First-principles data

formula & case & theory & remark & ²H QCC (C_Q) [MHz] & asymmetry parameter η of the electric field gradient tensor \\
\hline
amorphous InGaZnO4 of low density (4.75 g/cm³) & H atom (neighbours Zn at 1.78 Å (which has 3 O), In at 1.97 Å (5 O), Zn at 1.97 Å (3 O); nearest O at 2.72 and 2.74 Å) at an O vacancy holding one H (charge +1; as H on metal; the missing O was bonded to 1 In and 3 Zn; nearest metals Zn at 1.9 Å, In at 1.9 Å, Zn at 2.0 Å, Zn at 3.1 Å and Zn at 3.2 Å) & DFT (r2SCAN) & such values missed their lab check, which had only other elements; a learned potential made the glass & -0.038 & 0.81 \\